An Y dopant on a Nb site (Y(Nb)) in Nb2C (space group #164) (sublattice concentration 1/18) was studied in HSE06 hybrid DFT, where its substitution energy equals 1.94 eV.
Within r2SCAN meta-GGA, a Sb dopant on a P site (Sb(P)) in Sr4PSe2 (space group #11) (sublattice concentration 1/4) is found to have a substitution energy of -0.22 eV.
Within PET-MAD-S 1.6 (machine-learned potential), an In dopant on an Al site (In(Al)) in YGaAl2 (space group #123) (sublattice concentration 1/16) is found to have a substitution energy of 0.01 eV.
Sb substituting for Sn in Nb6IrSn (space group Pm-3) (1 in 4) was studied in LAK (remark: doubtful: it includes the strain energy of another functional's geometry), where its substitution energy equals -0.22 eV.
A Mn dopant on a Pt site (Mn(Pt)) in PtPd2Al (space group #140) (sublattice concentration 1/8) was studied in PET-OMat-S (machine-learned potential), where its substitution energy equals 0.39 eV.
N substituting for O in IrO2 (space group Pa-3) (1 in 16) was studied in SevenNet-l3i5 (machine-learned potential), where its substitution energy equals 2.47 eV.
A Nb dopant on a Zr site (Nb(Zr)) in Zr3O (space group #167) (sublattice concentration 1/24) was studied in mBEEF (remark: doubtful: it includes the strain energy of another functional's geometry), where its substitution energy equals 0.98 eV.
A Ge dopant on an Al site (Ge(Al)) in WZnAl2 (space group #139) (sublattice concentration 1/18) was studied in DFT (PBEsol), where its substitution energy equals 0.61 eV.
A W dopant on a Ta site (W(Ta)) in Ti3TaIn2C2 (space group #156) (sublattice concentration 1/4) was studied in PET-MAD-S 1.6 (machine-learned potential), where its substitution energy equals 1.06 eV.
Within MACE-MPA-0 (machine-learned potential), Mg substituting for Ag (site 2 of 4) in Ag4Al7 (space group P1) (1 in 12) (remark: doubtful) is found to have a substitution energy of -0.04 eV.
A Te dopant on a Si site (Te(Si)) in Ca3SiO (space group #74) (sublattice concentration 1/6) was studied in MS0 (remark: doubtful: it includes the strain energy of another functional's geometry), where its substitution energy equals -0.11 eV.
A Cu dopant on an Au site (Cu(Au)) in Ca3Pd8Au (space group #160) (sublattice concentration 1/4) was studied in r2SCAN meta-GGA, where its substitution energy equals 0.87 eV.
A Ga dopant on an Al site (Ga(Al)) in Y3ZnAl2 (space group #123) (sublattice concentration 1/8) was studied in SevenNet-l3i5 (machine-learned potential), where its substitution energy equals -0.34 eV.
An As dopant on an O site (As(O)) in 3R-CuInO2 (sublattice concentration 1/14) was studied in rev-vdW-DF2 (remark: doubtful: it includes the strain energy of another functional's geometry), where its substitution energy equals 5.18 eV.
A Pb dopant on an As site (Pb(As)) in LiRaAgAs2 (space group #119) (sublattice concentration 1/10) was studied in r2SCAN+SOC (remark: doubtful: it includes the strain energy of another functional's geometry), where its substitution energy equals 0.98 eV.
An Au dopant on a vanadium site (Au(V)) (12-fold site) in V3B2 (space group #127) (sublattice concentration 1/18) was studied in HSE06 hybrid DFT (remark: doubtful: it includes the strain energy of another functional's geometry), where its substitution energy equals 2.76 eV.
Ti substituting for V in VS (space group P-6m2) (1 in 18) was studied in HSE06 hybrid DFT, where its substitution energy equals -1.08 eV.
An I dopant on a Te site (I(Te)) (next to 3 Ge and 3 Sc) in a sheet of ScGeTe3 (sublattice concentration 1/12) was studied in r2SCAN meta-GGA, where its substitution energy equals -0.83 eV.
Within HSE06 hybrid DFT, a Na dopant on a Cd site (Na(Cd)) in stannite Cu2CdGeSe4 (sublattice concentration 1/4) (remark: doubtful: it includes the strain energy of another functional's geometry) is found to have a substitution energy of 0.28 eV.
A Nb dopant on a Si site (Nb(Si)) in Ba3SiO5 (space group #140) (sublattice concentration 1/4) was studied in DFT-LDA (remark: doubtful: it includes the strain energy of another functional's geometry), where its substitution energy equals 3.67 eV.
A Li dopant on a Zn site (Li(Zn)) in CaZn (space group #166) (sublattice concentration 1/14) was studied in r2SCAN meta-GGA, where its substitution energy equals 0.83 eV.
Within DFT-LDA, P substituting for Sb in Ga4N2AsSb (space group P-4m2) (1 in 4) (remark: doubtful: it includes the strain energy of another functional's geometry) is found to have a substitution energy of -1.03 eV.
A P dopant on a Se site (P(Se)) in Sn3SeTe2 (space group #164) (sublattice concentration 1/4) was studied in HSE06 hybrid DFT (remark: doubtful: it includes the strain energy of another functional's geometry), where its substitution energy equals 1.19 eV.
Within PET-OMat-S (machine-learned potential), Lu substituting for Sn in Ti5Sn3 (space group P63/mcm) (1 in 12) is found to have a substitution energy of 2.50 eV.